DFT results

At the r2SCAN+U level, Sr₃VO₅ in P1, triclinic shows a formation energy of -3.00 eV per atom.

At the r2SCAN level, RuAl₂Sn₄ in P2/m, monoclinic shows a formation energy of 0.01 eV per atom.